DFT results

* tetragonal intermetallic Y4RuIn3 (P4/mmm, tetragonal): r2SCAN meta-GGA EFG tensor eigenvalue Vzz for Ru 3.71 ×10²¹ V/m², asymmetry parameter η of the Ru EFG tensor 0.00, magnitude of the Ru quadrupole coupling constant 41.3 MHz, frequency of the uppermost Ru NQR line 12.4 MHz
* monoclinic GaTaOBr4 (C2, monoclinic): r2SCAN+rVV10 EFG tensor eigenvalue Vzz for Ga -0.64 ×10²¹ V/m², asymmetry parameter η of the Ga EFG tensor 0.63, magnitude of the Ga quadrupole coupling constant 2.66 MHz, frequency of the uppermost Ga NQR line 1.42 MHz, EFG tensor eigenvalue Vzz for Ta -64.5 ×10²¹ V/m², asymmetry parameter η of the Ta EFG tensor 0.03
* La2AgInS5 (Cmc21): r2SCAN meta-GGA EFG tensor eigenvalue Vzz for Ag -3.94 ×10²¹ V/m², asymmetry parameter η of the Ag EFG tensor 0.76, EFG tensor eigenvalue Vzz for In 3.59 ×10²¹ V/m², asymmetry parameter η of the In EFG tensor 0.17, magnitude of the In quadrupole coupling constant 66.9 MHz, frequency of the uppermost In NQR line 11.1 MHz
* tetragonal intermetallic CaAg4Al2 (I4/mmm, tetragonal): r2SCAN meta-GGA EFG tensor eigenvalue Vzz for Al -0.46 ×10²¹ V/m², asymmetry parameter η of the Al EFG tensor 0.00, magnitude of the Al quadrupole coupling constant 1.65 MHz, frequency of the uppermost Al NQR line 0.494 MHz
* LaYMg2Au4 (R-3m): r2SCAN meta-GGA EFG tensor eigenvalue Vzz for Mg 1.90 ×10²¹ V/m², asymmetry parameter η of the Mg EFG tensor 0.00, magnitude of the Mg quadrupole coupling constant 9.13 MHz, frequency of the uppermost Mg NQR line 2.74 MHz
* tetragonal intermetallic EuAu5Ga (I-4m2, tetragonal): r2SCAN meta-GGA EFG tensor eigenvalue Vzz for Eu -3.09 ×10²¹ V/m², asymmetry parameter η of the Eu EFG tensor 0.00, magnitude of the Eu quadrupole coupling constant 67.5 MHz, frequency of the uppermost Eu NQR line 20.2 MHz, EFG tensor eigenvalue Vzz for Ga -3.83 ×10²¹ V/m², asymmetry parameter η of the Ga EFG tensor 0.00
* triclinic C28H20Fe2N4O20Sr (P-1, triclinic): r2SCAN+rVV10 EFG tensor eigenvalue Vzz for Sr -3.58 ×10²¹ V/m², asymmetry parameter η of the Sr EFG tensor 0.86, magnitude of the Sr quadrupole coupling constant 26.4 MHz, frequency of the uppermost Sr NQR line 4.12 MHz, EFG tensor eigenvalue Vzz for Fe -2.29 ×10²¹ V/m², asymmetry parameter η of the Fe EFG tensor 0.77
* monoclinic thallium(I) hydroxide (P2_1, monoclinic): r2SCAN+rVV10 EFG tensor eigenvalue Vzz for H 4.43 ×10²¹ V/m², asymmetry parameter η of the H EFG tensor 0.02, magnitude of the H quadrupole coupling constant 0.306 MHz, frequency of the uppermost H NQR line 0.232 MHz
* orthorhombic intermetallic Ti4ZnSn (Pmmn, orthorhombic): r2SCAN meta-GGA EFG tensor eigenvalue Vzz for Zn 1.82 ×10²¹ V/m², asymmetry parameter η of the Zn EFG tensor 0.06, magnitude of the Zn quadrupole coupling constant 5.37 MHz, frequency of the uppermost Zn NQR line 1.61 MHz, EFG tensor eigenvalue Vzz for Sn 10.5 ×10²¹ V/m², asymmetry parameter η of the Sn EFG tensor 0.74
* LaMg9Al3 (C2/m): r2SCAN meta-GGA EFG tensor eigenvalue Vzz for La -2.76 ×10²¹ V/m², asymmetry parameter η of the La EFG tensor 0.18, magnitude of the La quadrupole coupling constant 13.8 MHz, frequency of the uppermost La NQR line 2.94 MHz
* NaBNH5 (Pbca): r2SCAN+rVV10 EFG tensor eigenvalue Vzz for Na -1.13 ×10²¹ V/m², asymmetry parameter η of the Na EFG tensor 0.52, magnitude of the Na quadrupole coupling constant 2.84 MHz, frequency of the uppermost Na NQR line 1.48 MHz, EFG tensor eigenvalue Vzz for B -0.175 ×10²¹ V/m², asymmetry parameter η of the B EFG tensor 0.90
* VAu3 (P4/mmm): r2SCAN meta-GGA EFG tensor eigenvalue Vzz for V -0.85 ×10²¹ V/m², asymmetry parameter η of the V EFG tensor 0.00, magnitude of the V quadrupole coupling constant 1.07 MHz, frequency of the uppermost V NQR line 0.228 MHz
* BaCa2F8 (C2/m): r2SCAN meta-GGA EFG tensor eigenvalue Vzz for Ba 12.0 ×10²¹ V/m², asymmetry parameter η of the Ba EFG tensor 0.70, magnitude of the Ba quadrupole coupling constant 68.7 MHz, frequency of the uppermost Ba NQR line 37.1 MHz, EFG tensor eigenvalue Vzz for Ca 3.18 ×10²¹ V/m², asymmetry parameter η of the Ca EFG tensor 0.35
* tetragonal ruthenium zinc germanide Ru2Zn2Ge (P4/mbm, tetragonal): r2SCAN meta-GGA EFG tensor eigenvalue Vzz for Ru 3.75 ×10²¹ V/m², asymmetry parameter η of the Ru EFG tensor 0.24, magnitude of the Ru quadrupole coupling constant 41.7 MHz, frequency of the uppermost Ru NQR line 12.4 MHz, EFG tensor eigenvalue Vzz for Zn 6.19 ×10²¹ V/m², asymmetry parameter η of the Zn EFG tensor 0.81
* orthorhombic intermetallic Mg6Ag5Bi (Immm, orthorhombic): r2SCAN meta-GGA EFG tensor eigenvalue Vzz for Bi -8.15 ×10²¹ V/m², asymmetry parameter η of the Bi EFG tensor 0.07, magnitude of the Bi quadrupole coupling constant 83.2 MHz, frequency of the uppermost Bi NQR line 13.9 MHz
* tetragonal intermetallic La2NiAu3Sn4 (P-4m2, tetragonal): r2SCAN meta-GGA EFG tensor eigenvalue Vzz for La 4.50 ×10²¹ V/m², asymmetry parameter η of the La EFG tensor 0.24, magnitude of the La quadrupole coupling constant 22.4 MHz, frequency of the uppermost La NQR line 4.78 MHz, EFG tensor eigenvalue Vzz for Ni -0.88 ×10²¹ V/m², asymmetry parameter η of the Ni EFG tensor 0.00